We ran r²SCAN-D4//rev-vdW-DF2 on ZrBr₄ in the solid state (molecular crystal, space group Pa-3, 8 formula units per primitive cell, hypothetical packing copied from the Ti analogue) (remark: the same calculation in rev-vdW-DF2 missed its lab check on differences between like compounds; melting and decomposition are ignored; may be wrong, to judge by measurements; the real compound may be bridged, and far less volatile) and found that its log10 of the vapor pressure in Pa (-50 °C) is 2.2, its log10 of the vapor pressure in Pa (0 °C) is 4.2, its log10 of the vapor pressure in Pa (25 °C) is 5.0, its log10 of the vapor pressure in Pa (50 °C) is 5.7 and its sublimation temperature at a vapor pressure of 1 Torr is 223 K.
We ran rev-vdW-DF2//r²SCAN+rVV10 on the reaction Zn(Me2amd)2* → Zn vacancy + Zn(Me2amd)2(g) (Me2amd = N,N'-dimethylacetamidinate) at a top Zn atom (originally bonded to 4 F and 1 O) on F-terminated wurtzite ZnO(101̄0) with 11.9 F/nm² (1.34 nm² cell) (remark: not checked against measurements; the surface is metastable, as it has a lower form) and found that its desorption energy of the etch product is 2.97 eV.
We ran HSE06 on r²SCAN geometries on the oxygen recoil atom in silica (SiO₂) (α-quartz structure, bonded to 2 Si, 180-atom cell at 0 K, kicked along [-0.02 0.02 0.01 -1], 43° from pointing at a bonded neighbour, on a line that passes 1.1 Å from the Si atom 1.2 Å ahead, one trajectory after a recoil of 22.6 eV) (remark: not checked against measurements) and found that its energy stored in the relaxed damage is 9.70 eV.
When a Si atom (in F3Si; bonded to 3 F, and to O and F of the surface) of reacted SiF4 (split into F3Si (on Al, F and O) and F (on Al)) on am-Al₂O₃ with a surface F concentration of 7.2 at./nm² (coverage 0.90 per nm²) is calculated with r²SCAN ΔSCF on r²SCAN+rVV10 geometries (remark: not checked against measurements; one small patch, and a learned potential made the glass; the surface is metastable, as it has a lower form; other products may be lower), the core-level Si 2p3/2 binding-energy shift (relative to Si bonded to 4 F in gaseous SiF4) is -0.89 eV, the initial-state part of the Si 2p3/2 shift (relative to Si bonded to 4 F in gaseous SiF4) is 0.70 eV and the final-state (screening) part of the Si 2p3/2 shift (relative to Si bonded to 4 F in gaseous SiF4) is -1.59 eV.
When non-polar orthorhombic HfO₂ (space group Pbcn) doped with 3.12 cat.% Mg and charge-balanced by oxygen vacancies on 1.56% of oxygen sites (clamped to the polar phase's (001) plane at 0% biaxial strain, in its own lowest orientation, one quasi-random Hf31MgO63 cell) is calculated with PBEsol (remark: not checked against measurements), the shortest edge of the pseudocubic cell is 5.015 Å, the middle edge of the pseudocubic cell is 5.221 Å and the longest edge of the pseudocubic cell is 5.594 Å.
When the reaction TiBr4 → TiBr3* + Br* on pristine Cu(111) (0.88 nm² cell, gas at 10 Pa) is calculated with transition-state theory on rev-vdW-DF2//r²SCAN+rVV10 (remark: this method missed its lab check on sticking probabilities; a lower path may exist; a structure isn't fully relaxed), the Arrhenius activation energy of the reaction from the adsorbed state (250 °C) is 0.13 eV, the log10 of the rate constant of the reaction from the adsorbed state in s⁻¹ (250 °C) is 11.3, the log10 of the reverse rate constant in s⁻¹ (250 °C) is 10.4 and the log10 of the forward rate per site in s⁻¹, ignoring the reverse reaction (250 °C) is 4.1.
When the reaction of adsorbed WH with adsorbed H to give adsorbed W and adsorbed H₂ on the (110) surface of tungsten is calculated with r²SCAN+rVV10//rev-vdW-DF2 (remark: this method puts whole depositions too far uphill), the reaction energy (each species adsorbed separately) is 0.85 eV.
When interstitial B at the (111) twin boundary in MnP-type NiSi (one solute atom per 1.14 nm²) is calculated with RPBE (remark: not checked against measurements), the segregation energy from an interstitial site in bulk NiSi (negative if bound) (most stable site) is -1.56 eV.